Relaxed structures from a DFT study of Ag on Zn's site next to S on O's site in ZnO (P63mc)

They can include metastable forms and reference structures, such as a clean host or a free molecule. Learned potentials proposed many of the starting structures, and made any amorphous part.

A periodic cell (AgO149SZn149, charge +3), relaxed in DD-r2SCAN (23.1% exact exchange):
300
Lattice="16.1289 0 0 -8.0644 13.968 0 0 0 15.5288" pbc="T T T"
Zn 12.796 1.949 0.004
Zn 1.622 4.673 0.011
Zn -4.685 10.153 0.021
Zn 4.827 10.247 0.03
Zn 3.329 1.858 0.072
Zn -0.215 2.035 0.106
Zn 8.018 9.724 0.218
Zn 6.133 13.292 0.191
S -7.267 13.499 0.344
O -6.566 13.213 1.749
O 9.663 7.477 1.947
O -1.622 10.252 1.944
O -3.234 13.06 1.943
O -0.046 1.914 2.03
O 3.217 1.875 2.002
O 6.442 1.868 1.954
O 9.673 1.871 1.953
O 12.898 1.867 1.968
O -1.631 4.669 1.959
O 1.609 4.661 1.977
O 4.836 4.659 1.955
O 8.057 4.666 1.953
O 11.277 4.665 1.956
O -3.24 7.449 1.959
O -0.003 7.453 1.957
O 3.231 7.454 1.961
O 6.452 7.464 1.957
O -4.858 10.241 1.968
O 8.056 10.237 2.037
O 1.616 10.25 1.957
O 4.846 10.253 1.995
O 0.002 13.05 1.954
O 3.224 13.044 1.961
O 6.391 13.052 2.069
Zn 4.858 0.941 2.608
Zn 8.062 0.942 2.578
Zn 11.269 0.941 2.592
Zn 6.452 3.729 2.581
Zn 9.665 3.729 2.58
Zn 12.885 3.745 2.593
Zn -0.021 3.813 2.64
Zn 3.234 3.77 2.613
Zn -1.616 6.536 2.586
Zn 1.612 6.537 2.587
Zn 4.832 6.515 2.589
Zn 8.06 6.513 2.588
Zn 11.281 6.519 2.584
Zn -3.2 9.297 2.585
Zn -0.001 9.318 2.567
Zn 3.207 9.306 2.59
Zn -4.742 12.067 2.555
Zn -1.598 12.112 2.561
Zn 1.599 12.108 2.582
Zn 14.475 0.982 2.701
Zn 1.593 1.147 2.716
Zn 6.387 9.272 2.677
Zn 9.709 9.29 2.666
Zn 7.894 12.035 2.712
Zn 4.754 12.083 2.676
O 8.057 0.936 4.541
O 6.443 3.73 4.546
O 9.671 3.73 4.544
O -1.618 6.526 4.549
O 8.06 6.527 4.549
O 11.28 6.529 4.544
O -3.239 9.327 4.542
O -0.002 9.317 4.533
O -4.889 12.135 4.491
O -1.633 12.113 4.527
O 1.61 12.109 4.545
O 1.597 0.935 4.613
O 4.825 0.939 4.562
O 11.286 0.935 4.553
O 14.511 0.934 4.637
O -0.003 3.735 4.589
O 3.217 3.727 4.569
O 12.901 3.73 4.555
O 1.613 6.522 4.551
O 4.839 6.522 4.551
O 3.227 9.314 4.554
O 6.454 9.321 4.614
O 9.664 9.326 4.604
O 4.839 12.109 4.621
O 8.06 12.116 4.607
Zn -0.018 1.897 5.244
Zn 3.241 1.882 5.215
Zn 6.455 1.871 5.171
Zn 9.666 1.869 5.169
Zn 12.87 1.883 5.204
Zn -1.628 4.674 5.192
Zn 1.614 4.675 5.201
Zn 4.84 4.661 5.183
Zn 8.059 4.656 5.168
Zn 11.279 4.662 5.166
Zn 6.448 7.432 5.199
Zn 9.671 7.437 5.19
Zn -3.231 7.456 5.163
Zn -0.001 7.458 5.165
Zn 3.223 7.451 5.178
Zn -1.607 10.249 5.151
Zn 1.606 10.245 5.167
Zn 4.815 10.234 5.217
Zn -4.833 10.263 5.17
Zn -6.457 13.047 5.249
Zn -3.234 13.042 5.155
Zn -0.01 13.041 5.153
Zn 3.198 13.051 5.194
Zn 8.059 10.238 5.26
Zn 6.43 13.047 5.269
O 6.45 1.864 7.136
O 9.674 1.865 7.134
O 4.835 4.653 7.147
O 8.06 4.656 7.134
O 11.285 4.656 7.131
O -3.226 7.447 7.126
O 3.229 7.449 7.143
O 0.003 7.451 7.131
O -4.833 10.248 7.131
O -1.607 10.243 7.114
O 1.616 10.244 7.133
O -3.229 13.039 7.119
O 0.002 13.041 7.119
O 0.004 1.871 7.196
O 3.222 1.862 7.171
O 12.891 1.868 7.164
O -1.613 4.656 7.153
O 1.615 4.656 7.163
O 6.45 7.443 7.159
O 9.673 7.443 7.15
O 4.834 10.238 7.173
O 8.064 10.259 7.226
O -6.462 13.032 7.217
O 3.218 13.044 7.153
O 6.461 13.035 7.237
Zn 8.064 0.93 7.747
Zn 11.298 6.512 7.749
Zn -3.206 9.306 7.733
Zn 0.003 9.312 7.746
Zn -1.602 12.102 7.725
Zn 4.85 0.933 7.753
Zn 11.273 0.936 7.771
Zn 1.617 0.953 7.797
Zn 14.502 0.964 7.778
Zn -0.001 3.748 7.789
Zn 3.229 3.733 7.78
Zn 6.452 3.724 7.758
Zn 9.672 3.725 7.75
Zn 12.894 3.74 7.762
Zn -1.608 6.526 7.75
Zn 1.612 6.526 7.761
Zn 4.83 6.512 7.77
Zn 8.062 6.505 7.767
Zn 3.21 9.304 7.771
Zn 6.431 9.293 7.777
Zn 9.701 9.295 7.75
Zn -4.81 12.096 7.754
Zn 1.601 12.103 7.754
Zn 4.805 12.096 7.767
Zn 8.061 12.106 7.859
O 4.84 0.936 9.725
O 8.065 0.927 9.717
O 11.288 0.927 9.74
O 6.45 3.722 9.728
O 9.674 3.723 9.721
O 12.904 3.737 9.729
O -1.597 6.513 9.718
O 1.619 6.514 9.729
O 4.832 6.506 9.74
O 8.06 6.511 9.736
O 11.304 6.509 9.717
O -3.194 9.295 9.7
O 0.014 9.305 9.714
O 3.229 9.305 9.738
O 9.705 9.283 9.728
O -4.788 12.08 9.725
O -1.584 12.091 9.691
O 1.616 12.097 9.722
O 4.81 12.09 9.739
O 1.621 0.94 9.782
O 14.514 0.972 9.754
O 0.008 3.724 9.761
O 3.227 3.717 9.752
O 6.435 9.291 9.753
O 8.064 12.1 9.912
Zn 6.464 1.863 10.336
Zn 9.668 1.864 10.337
Zn 12.873 1.891 10.346
Zn 8.063 4.643 10.342
Zn -1.614 4.664 10.341
Zn 11.283 4.651 10.334
Zn -3.209 7.437 10.323
Zn 0.008 7.45 10.334
Zn 3.222 7.446 10.348
Zn 9.69 7.404 10.327
Zn 8.075 10.131 10.288
Zn -4.796 10.204 10.309
Zn -1.591 10.237 10.326
Zn 1.614 10.238 10.34
Zn -6.347 13.047 10.272
Zn -3.162 13.041 10.301
Zn 0.01 13.035 10.329
Zn 6.35 13.095 10.275
Zn 0 1.881 10.37
Zn 3.257 1.874 10.364
Zn 4.844 4.647 10.351
Zn 1.622 4.667 10.354
Zn 6.441 7.416 10.355
Zn 4.823 10.232 10.362
Zn 3.199 13.038 10.356
Zn 8.027 12.114 12.243
O 6.459 1.862 12.309
O 9.676 1.863 12.309
O 12.887 1.877 12.318
O -1.603 4.64 12.315
O 1.625 4.647 12.329
O 4.829 4.633 12.327
O 8.058 4.646 12.316
O 11.284 4.645 12.305
O -3.211 7.425 12.293
O 0.014 7.443 12.305
O 6.45 7.438 12.331
O 9.68 7.403 12.306
O 3.232 7.452 12.321
O -4.81 10.187 12.277
O -1.593 10.239 12.298
O 1.633 10.239 12.312
O 8.096 10.21 12.336
O 4.864 10.252 12.34
O -6.381 12.985 12.318
O 0.03 13.039 12.298
O 3.241 13.037 12.33
O -3.141 13.056 12.263
O 6.417 13.078 12.301
O 0.027 1.832 12.378
O 3.219 1.828 12.368
Zn 1.628 0.876 12.82
Zn 4.875 0.921 12.928
Zn 8.07 0.925 12.916
Zn 11.276 0.935 12.924
Zn 14.484 0.969 12.92
Zn 0.01 3.738 12.923
Zn 3.223 3.715 12.943
Zn 6.452 3.716 12.929
Zn 9.673 3.719 12.922
Zn 12.899 3.742 12.92
Zn -1.592 6.512 12.911
Zn 1.62 6.519 12.929
Zn 4.826 6.499 12.917
Zn 8.059 6.494 12.927
Zn 11.317 6.496 12.908
Zn 9.734 9.238 12.861
Zn -3.177 9.277 12.914
Zn 0.02 9.304 12.917
Zn 3.234 9.309 12.934
Zn 6.447 9.289 12.933
Zn -4.66 12.046 12.855
Zn -1.558 12.093 12.927
Zn 1.621 12.096 12.92
Zn 4.83 12.103 12.945
Ag 9.282 11.625 14.552
O -4.597 11.922 14.789
O 4.836 0.91 14.903
O 8.063 0.928 14.89
O 11.275 0.925 14.904
O 14.443 1.017 14.897
O 3.187 3.654 14.922
O 6.436 3.714 14.904
O 9.668 3.729 14.897
O 0.002 3.758 14.901
O 12.896 3.767 14.896
O -1.582 6.515 14.882
O 1.623 6.511 14.902
O 4.796 6.471 14.893
O 8.057 6.527 14.909
O 11.306 6.516 14.884
O -3.143 9.231 14.881
O 0.032 9.302 14.889
O 3.25 9.319 14.909
O 6.414 9.259 14.916
O 9.691 9.31 14.886
O -1.556 12.096 14.892
O 1.628 12.094 14.893
O 4.878 12.12 14.932
O 1.517 0.754 15.15
Zn 6.467 1.852 15.516
Zn 9.655 1.869 15.514
Zn 4.814 4.618 15.516
Zn 8.05 4.641 15.515
Zn -1.628 4.695 15.522
Zn 11.268 4.661 15.518
Zn 6.388 7.347 15.52
Zn -3.191 7.398 15.521
Zn 9.707 7.369 15.517
Zn 0.015 7.452 15.514
Zn 3.217 7.455 15.52
Zn -1.572 10.237 15.497
Zn 1.623 10.237 15.516
Zn -3.19 13.007 15.491
Zn 0.026 13.04 15.514
Zn 3.185 13.038 15.524

A periodic cell (AgO149SZn149, net moment 1 μB), relaxed in DD-r2SCAN (23.1% exact exchange):
300
Lattice="16.1289 0 0 -8.0644 13.968 0 0 0 15.5288" pbc="T T T"
Zn 9.677 1.863 0.04
Zn -1.609 4.659 0.001
Zn 4.834 4.659 0.001
Zn 9.677 7.453 -0.001
Zn 1.612 10.238 0.001
Zn -3.229 13.036 -0.001
Zn 6.453 13.036 -0.001
O 6.415 1.881 1.926
O 12.938 1.881 1.926
O 8.029 4.678 1.926
O 11.324 4.678 1.926
O -0.002 12.996 1.926
O 3.227 12.996 1.926
O 0.007 1.867 1.959
O 3.218 1.867 1.959
O -1.607 4.66 1.969
O 1.612 4.658 1.965
O 4.832 4.66 1.969
O 0.001 7.449 1.965
O 3.224 7.449 1.965
O 9.677 7.448 1.966
O -3.219 7.454 1.959
O 6.443 7.454 1.959
O -4.841 10.244 1.966
O -1.613 10.235 1.959
O 1.612 10.236 1.969
O 4.838 10.235 1.959
O 8.065 10.244 1.966
O -6.452 13.035 1.966
O -3.225 13.038 1.966
O 6.45 13.038 1.966
O 9.677 1.863 2.059
Zn 7.983 0.884 2.51
Zn 11.371 0.884 2.51
Zn 9.677 3.819 2.51
Zn 1.612 0.93 2.579
Zn 4.825 0.933 2.586
Zn 14.528 0.933 2.586
Zn 0.002 3.725 2.583
Zn 3.222 3.725 2.583
Zn 6.447 3.727 2.584
Zn 12.907 3.727 2.584
Zn -1.612 6.521 2.583
Zn 1.612 6.519 2.58
Zn 4.837 6.521 2.583
Zn 8.056 6.529 2.586
Zn 11.297 6.529 2.586
Zn -3.228 9.313 2.579
Zn -0.002 9.31 2.583
Zn 3.227 9.31 2.583
Zn 6.452 9.313 2.579
Zn 9.677 9.312 2.586
Zn -4.839 12.106 2.586
Zn -1.618 12.094 2.586
Zn 1.612 12.101 2.584
Zn 4.843 12.094 2.586
Zn 8.063 12.106 2.586
O 7.789 0.773 4.444
O 11.564 0.773 4.444
O 9.677 4.042 4.444
O 1.612 0.926 4.546
O 4.776 0.925 4.549
O 14.577 0.925 4.549
O 1.612 6.519 4.55
O 8.038 6.575 4.549
O 11.315 6.575 4.549
O -3.231 9.315 4.546
O 6.455 9.315 4.546
O -1.65 12.055 4.549
O 4.874 12.055 4.549
O 0.004 3.732 4.554
O 3.221 3.732 4.554
O 6.448 3.727 4.559
O 12.905 3.727 4.559
O -1.605 6.519 4.554
O 4.83 6.519 4.554
O 0.003 9.305 4.554
O 3.221 9.305 4.554
O 9.677 9.319 4.554
O -4.845 12.102 4.554
O 1.612 12.102 4.559
O 8.07 12.102 4.554
Ag 9.677 1.863 4.687
Zn 0.025 1.873 5.173
Zn 3.199 1.873 5.173
Zn 6.387 1.863 5.178
Zn 12.967 1.863 5.178
Zn -1.608 4.659 5.173
Zn 1.612 4.663 5.172
Zn 4.833 4.659 5.173
Zn 8.031 4.711 5.178
Zn 11.322 4.711 5.178
Zn 0.005 7.446 5.172
Zn 3.219 7.446 5.172
Zn -3.205 7.467 5.173
Zn 6.429 7.467 5.173
Zn 9.677 7.452 5.162
Zn -4.839 10.243 5.165
Zn -1.618 10.216 5.173
Zn 1.612 10.237 5.173
Zn 4.842 10.216 5.173
Zn 8.063 10.243 5.165
Zn -6.452 13.038 5.165
Zn -3.228 13.036 5.162
Zn -0.032 12.981 5.178
Zn 3.257 12.981 5.178
Zn 6.453 13.036 5.162
S 9.677 1.863 7.005
O 0.03 1.875 7.144
O 3.195 1.875 7.144
O -1.608 4.659 7.145
O 1.612 4.663 7.142
O 4.832 4.659 7.145
O 0.005 7.446 7.142
O 3.219 7.446 7.142
O -3.2 7.47 7.144
O 6.425 7.47 7.144
O 9.677 7.464 7.144
O -4.838 10.243 7.141
O -1.618 10.211 7.144
O 1.612 10.237 7.145
O 4.842 10.211 7.144
O 8.063 10.243 7.141
O -6.452 13.038 7.141
O -3.238 13.03 7.144
O 6.463 13.03 7.144
O 6.355 1.865 7.153
O 12.999 1.865 7.153
O 8.014 4.738 7.153
O 11.34 4.738 7.153
O -0.047 12.952 7.153
O 3.271 12.953 7.153
Zn 7.84 0.802 7.808
Zn 11.513 0.802 7.808
Zn 1.612 0.924 7.771
Zn 4.765 0.916 7.773
Zn 14.588 0.916 7.773
Zn 0.004 3.732 7.76
Zn 3.221 3.732 7.76
Zn 6.447 3.727 7.763
Zn 12.907 3.727 7.763
Zn 9.677 3.983 7.808
Zn -1.605 6.519 7.76
Zn 1.612 6.519 7.763
Zn 4.83 6.519 7.76
Zn 8.04 6.589 7.773
Zn 11.313 6.589 7.773
Zn -3.233 9.316 7.771
Zn 0.004 9.305 7.76
Zn 3.221 9.305 7.76
Zn 6.458 9.316 7.771
Zn 9.677 9.325 7.757
Zn -4.85 12.099 7.757
Zn -1.663 12.05 7.773
Zn 1.612 12.101 7.763
Zn 4.887 12.05 7.773
Zn 8.075 12.099 7.757
O 1.612 0.927 9.739
O 4.827 0.928 9.742
O 14.526 0.928 9.742
O 0.002 3.725 9.732
O 3.223 3.725 9.731
O 6.452 3.724 9.739
O 12.902 3.724 9.739
O -1.612 6.52 9.732
O 1.612 6.519 9.734
O 4.837 6.52 9.732
O 8.062 6.53 9.742
O 11.292 6.53 9.742
O -3.23 9.314 9.739
O -0.002 9.31 9.731
O 3.226 9.31 9.732
O 6.455 9.314 9.739
O 9.677 9.317 9.729
O -4.843 12.103 9.729
O -1.622 12.098 9.742
O 1.612 12.107 9.739
O 4.847 12.098 9.742
O 8.068 12.103 9.729
O 8.037 0.916 9.753
O 11.317 0.916 9.753
O 9.677 3.756 9.753
Zn 9.677 1.863 10.309
Zn -1.608 4.659 10.343
Zn 4.833 4.659 10.343
Zn 1.612 10.237 10.343
Zn 0.007 1.868 10.356
Zn 3.217 1.868 10.356
Zn 6.431 1.868 10.368
Zn 12.922 1.868 10.368
Zn 1.612 4.658 10.35
Zn 8.049 4.67 10.368
Zn 11.305 4.67 10.368
Zn 0.001 7.449 10.35
Zn 3.223 7.449 10.35
Zn -3.218 7.454 10.356
Zn 6.443 7.454 10.356
Zn 9.677 7.46 10.353
Zn -4.842 10.245 10.353
Zn -1.613 10.234 10.356
Zn 4.838 10.234 10.356
Zn 8.067 10.245 10.353
Zn -6.452 13.034 10.353
Zn -3.235 13.032 10.353
Zn -0.005 13.017 10.368
Zn 3.23 13.017 10.368
Zn 6.46 13.032 10.353
O 0.002 1.866 12.322
O 3.222 1.866 12.322
O 6.45 1.86 12.333
O 9.677 1.863 12.292
O 12.903 1.86 12.333
O -1.608 4.659 12.312
O 1.612 4.657 12.319
O 4.833 4.659 12.312
O 8.065 4.658 12.333
O 11.288 4.658 12.333
O 0.001 7.449 12.319
O 3.224 7.449 12.319
O -3.222 7.451 12.322
O 6.447 7.451 12.322
O 9.677 7.456 12.319
O -4.84 10.244 12.322
O -1.612 10.239 12.322
O 1.612 10.237 12.312
O 4.837 10.239 12.322
O 8.064 10.244 12.322
O -6.452 13.036 12.322
O -3.232 13.034 12.319
O -0.003 13.037 12.333
O 3.227 13.037 12.333
O 6.456 13.034 12.319
Zn 1.612 0.93 12.939
Zn 4.83 0.926 12.933
Zn 8.073 0.936 12.94
Zn 11.281 0.936 12.94
Zn 14.523 0.926 12.933
Zn 0.001 3.728 12.938
Zn 3.224 3.728 12.938
Zn 6.442 3.73 12.927
Zn 9.677 3.715 12.94
Zn 12.912 3.73 12.927
Zn -1.61 6.518 12.938
Zn 1.612 6.518 12.938
Zn 4.835 6.518 12.938
Zn 8.064 6.528 12.933
Zn 11.289 6.528 12.933
Zn -3.227 9.313 12.939
Zn 0.001 9.31 12.938
Zn 3.223 9.31 12.938
Zn 6.452 9.313 12.939
Zn 9.677 9.315 12.943
Zn -4.842 12.104 12.943
Zn -1.622 12.102 12.933
Zn 1.612 12.095 12.927
Zn 4.846 12.102 12.933
Zn 8.067 12.104 12.943
O 1.612 0.929 14.906
O 4.829 0.925 14.898
O 8.074 0.937 14.921
O 11.28 0.937 14.921
O 14.524 0.925 14.898
O 0 3.726 14.906
O 3.224 3.726 14.906
O 6.439 3.732 14.89
O 9.677 3.713 14.921
O 12.914 3.732 14.89
O -1.612 6.519 14.906
O 1.612 6.519 14.907
O 4.837 6.519 14.906
O 8.065 6.529 14.898
O 11.289 6.529 14.898
O -3.228 9.313 14.906
O 0 9.311 14.906
O 3.224 9.311 14.906
O 6.453 9.313 14.906
O 9.677 9.314 14.909
O -4.841 12.105 14.909
O -1.623 12.101 14.898
O 1.612 12.092 14.89
O 4.848 12.101 14.898
O 8.066 12.105 14.909
Zn 0.002 1.864 15.522
Zn 3.223 1.864 15.522
Zn 6.436 1.87 15.493
Zn 12.917 1.87 15.493
Zn 1.612 4.657 15.525
Zn 8.05 4.665 15.493
Zn 11.303 4.665 15.493
Zn 0 7.449 15.525
Zn 3.225 7.449 15.525
Zn -3.224 7.451 15.522
Zn 6.449 7.451 15.522
Zn -4.839 10.243 15.527
Zn -1.614 10.241 15.522
Zn 4.838 10.241 15.522
Zn 8.064 10.243 15.527
Zn -6.452 13.037 15.527
Zn -0.002 13.021 15.493
Zn 3.226 13.021 15.493

A periodic cell (AgO149SZn149, charge -1), relaxed in DD-r2SCAN (23.1% exact exchange):
300
Lattice="16.1289 0 0 -8.0644 13.968 0 0 0 15.5288" pbc="T T T"
Zn 6.45 1.868 0
Zn 9.673 1.865 0.008
Zn 12.898 1.855 0.006
Zn -1.618 4.631 0.021
Zn 1.602 4.597 0.043
Zn 8.058 4.654 0
Zn 11.283 4.654 0.003
Zn -3.264 7.463 0.027
Zn 3.271 7.488 0.043
Zn 9.67 7.456 0.005
Zn -1.644 10.269 0.027
Zn 1.632 10.259 0.021
Zn -3.236 13.04 0.005
Zn -0.003 13.044 0.003
Zn 3.229 13.045 0.006
Zn 6.454 13.035 -0.001
O -0.009 1.841 1.955
O 3.23 1.843 1.962
O 6.452 1.861 1.97
O 9.675 1.864 1.977
O 12.897 1.856 1.974
O -1.627 4.641 1.989
O 1.61 4.587 2.03
O 4.846 4.651 1.96
O 8.065 4.656 1.97
O 11.279 4.654 1.973
O -3.257 7.457 1.992
O -0.06 7.484 2.001
O 3.284 7.486 2.03
O 6.47 7.455 1.962
O 9.672 7.455 1.973
O -4.849 10.249 1.962
O 8.066 10.246 1.961
O -1.636 10.266 1.992
O 1.618 10.263 1.989
O 4.852 10.261 1.955
O -6.453 13.033 1.961
O -3.233 13.038 1.973
O -0.004 13.047 1.973
O 3.228 13.045 1.974
O 6.454 13.035 1.969
Zn 1.606 6.522 2.426
Zn 1.61 0.928 2.575
Zn 4.841 0.929 2.588
Zn 8.062 0.936 2.595
Zn 11.286 0.933 2.597
Zn 14.511 0.926 2.586
Zn -0.018 3.697 2.592
Zn 3.245 3.706 2.586
Zn 6.453 3.723 2.582
Zn 9.671 3.724 2.595
Zn 12.886 3.717 2.589
Zn -1.634 6.515 2.579
Zn 4.865 6.511 2.586
Zn 8.067 6.517 2.588
Zn 11.272 6.513 2.596
Zn -3.24 9.32 2.59
Zn -0.008 9.331 2.579
Zn 3.24 9.341 2.592
Zn 6.452 9.316 2.575
Zn 9.674 9.316 2.587
Zn -4.845 12.106 2.587
Zn -1.617 12.124 2.596
Zn 1.611 12.124 2.589
Zn 4.841 12.112 2.586
Zn 8.066 12.105 2.583
O 1.611 0.923 4.545
O 6.462 3.718 4.55
O 1.614 6.518 4.469
O 6.457 9.317 4.545
O 4.842 0.927 4.556
O 8.064 0.935 4.562
O 11.287 0.933 4.565
O 14.511 0.926 4.555
O -0.015 3.704 4.556
O 3.245 3.708 4.552
O 9.674 3.723 4.563
O 12.884 3.715 4.554
O -1.631 6.513 4.555
O 4.862 6.51 4.552
O 8.069 6.517 4.556
O 11.277 6.513 4.562
O -3.239 9.319 4.556
O -0.005 9.33 4.555
O 3.236 9.334 4.556
O 9.676 9.314 4.558
O -4.841 12.106 4.558
O -1.615 12.119 4.562
O 1.612 12.126 4.554
O 4.84 12.112 4.555
O 8.065 12.105 4.554
Zn -1.623 4.646 5.145
Zn 1.614 4.662 5.09
Zn 0.012 7.442 5.1
Zn 3.221 7.445 5.09
Zn 1.616 10.256 5.145
Zn 0.001 1.85 5.173
Zn 3.222 1.853 5.168
Zn 6.449 1.863 5.178
Zn 9.675 1.863 5.183
Zn 12.904 1.859 5.18
Zn 4.847 4.651 5.161
Zn 8.063 4.657 5.178
Zn 11.285 4.654 5.183
Zn -3.237 7.455 5.157
Zn 6.458 7.457 5.168
Zn 9.674 7.453 5.182
Zn -4.845 10.247 5.185
Zn 4.85 10.248 5.173
Zn 8.064 10.245 5.177
Zn -1.624 10.25 5.157
Zn -6.454 13.036 5.177
Zn -3.231 13.038 5.182
Zn -0.002 13.042 5.183
Zn 3.229 13.038 5.18
Zn 6.453 13.036 5.177
O 0.001 1.847 7.136
O 3.225 1.845 7.131
O 6.452 1.861 7.146
O 12.903 1.859 7.146
O -1.624 4.637 7.107
O 1.615 4.633 7.066
O 4.849 4.65 7.122
O 8.065 4.655 7.146
O 11.288 4.655 7.15
O 0.004 7.447 7.087
O -3.244 7.46 7.122
O 3.247 7.459 7.066
O 6.466 7.458 7.131
O 9.677 7.452 7.149
O 4.852 10.249 7.136
O 8.067 10.244 7.145
O -1.631 10.253 7.122
O 1.623 10.261 7.107
O -6.452 13.034 7.145
O -3.228 13.035 7.149
O -0.001 13.038 7.15
O 3.229 13.038 7.146
O 6.453 13.036 7.144
O 9.676 1.863 7.151
O -4.841 10.244 7.152
Zn 1.642 6.501 7.642
Zn 0.002 3.726 7.719
Zn 3.225 3.722 7.719
Zn -1.623 6.508 7.674
Zn 4.841 6.52 7.719
Zn 0.004 9.325 7.674
Zn 3.226 9.309 7.719
Zn 1.613 0.931 7.768
Zn 4.837 0.932 7.764
Zn 8.062 0.931 7.768
Zn 11.29 0.931 7.765
Zn 14.518 0.93 7.767
Zn 6.449 3.726 7.765
Zn 9.676 3.726 7.768
Zn 12.905 3.723 7.765
Zn 8.063 6.519 7.764
Zn 11.292 6.519 7.766
Zn -3.224 9.311 7.767
Zn 6.452 9.312 7.768
Zn 9.676 9.313 7.769
Zn -4.84 12.106 7.769
Zn -1.613 12.103 7.766
Zn 1.615 12.104 7.765
Zn 4.84 12.103 7.767
Zn 8.064 12.105 7.766
O -1.639 6.497 9.632
O 1.668 6.486 9.593
O 0.006 9.345 9.632
O 1.611 0.933 9.734
O 4.842 0.925 9.728
O 8.064 0.931 9.736
O 11.288 0.932 9.731
O 14.517 0.93 9.731
O -0.022 3.724 9.678
O 3.253 3.708 9.674
O 6.46 3.719 9.732
O 9.677 3.725 9.736
O 12.896 3.721 9.73
O 4.866 6.503 9.674
O 8.071 6.518 9.728
O 11.293 6.517 9.732
O -3.214 9.305 9.738
O 3.215 9.331 9.678
O 6.449 9.313 9.734
O 9.681 9.315 9.736
O -4.84 12.1 9.736
O -1.611 12.103 9.732
O 1.613 12.113 9.73
O 4.84 12.105 9.731
O 8.067 12.104 9.732
Zn 0.025 7.435 10.101
Zn 3.225 1.874 10.348
Zn 6.447 1.861 10.349
Zn 9.678 1.862 10.348
Zn 12.907 1.86 10.345
Zn -1.607 4.665 10.339
Zn 1.619 4.654 10.297
Zn 4.832 4.66 10.327
Zn 8.063 4.66 10.349
Zn -3.202 7.434 10.348
Zn 3.23 7.445 10.297
Zn 6.441 7.444 10.348
Zn 9.68 7.45 10.346
Zn -1.588 10.229 10.348
Zn 1.608 10.233 10.339
Zn -3.225 13.034 10.346
Zn 3.229 13.034 10.345
Zn 6.452 13.036 10.349
Zn 0.001 1.885 10.354
Zn 11.293 4.657 10.351
Zn -4.828 10.237 10.356
Zn 4.82 10.23 10.354
Zn 8.061 10.241 10.353
Zn -6.452 13.041 10.353
Zn 0 13.034 10.351
O 1.63 4.276 12.17
O 3.563 7.624 12.17
O -0.031 1.809 12.317
O 3.263 1.786 12.311
O 12.886 1.837 12.315
O 6.459 1.86 12.321
O 9.674 1.864 12.32
O -1.673 4.584 12.311
O 4.86 4.643 12.305
O 8.07 4.65 12.321
O 11.273 4.646 12.325
O -3.291 7.437 12.319
S 0.091 7.396 12.337
O 6.536 7.455 12.311
O 9.679 7.457 12.314
O -4.829 10.237 12.325
O 8.073 10.246 12.321
O -1.635 10.305 12.319
O 1.645 10.331 12.311
O 4.869 10.296 12.317
O -6.45 13.027 12.321
O -3.232 13.031 12.314
O 6.458 13.032 12.317
O 0 13.056 12.325
O 3.239 13.063 12.315
Zn 1.609 0.938 12.915
Zn 4.863 0.908 12.944
Zn 8.066 0.942 12.944
Zn 11.279 0.937 12.945
Zn 14.499 0.915 12.939
Zn -0.021 3.704 12.919
Zn 3.269 3.654 12.926
Zn 6.459 3.72 12.934
Zn 9.668 3.717 12.944
Zn 12.862 3.679 12.947
Zn 4.922 6.516 12.926
Zn 8.096 6.508 12.944
Zn 11.252 6.505 12.946
Zn -3.204 9.299 12.93
Zn 3.233 9.34 12.919
Zn 6.443 9.311 12.915
Zn 9.681 9.314 12.931
Zn -4.839 12.101 12.931
Zn -1.621 12.145 12.946
Zn 4.844 12.128 12.939
Zn 8.065 12.105 12.932
Zn 1.631 12.163 12.947
Zn -1.776 6.409 13.015
Zn 0.013 9.507 13.015
Ag 2.08 6.249 13.193
O 1.611 0.927 14.898
O 4.848 0.927 14.915
O 8.063 0.938 14.915
O 11.281 0.936 14.916
O 14.502 0.925 14.913
O -0.015 3.712 14.905
O 3.23 3.705 14.909
O 6.449 3.726 14.908
O 9.671 3.722 14.915
O 12.887 3.714 14.919
O 4.858 6.524 14.909
O 8.072 6.512 14.915
O 11.271 6.513 14.917
O -3.231 9.315 14.91
O 3.229 9.331 14.905
O 6.454 9.315 14.898
O 9.675 9.312 14.906
O -4.84 12.107 14.906
O -1.619 12.124 14.917
O 1.614 12.124 14.919
O 4.837 12.12 14.913
O 8.063 12.106 14.907
O -1.676 6.496 14.98
O -0.013 9.377 14.98
O 1.618 6.515 15.426
Zn -0.005 1.85 15.51
Zn 3.225 1.846 15.52
Zn 4.827 4.662 15.515
Zn -0.043 7.474 15.512
Zn 6.465 7.457 15.52
Zn -4.845 10.247 15.518
Zn 8.062 10.244 15.517
Zn 4.847 10.254 15.51
Zn -6.454 13.037 15.517
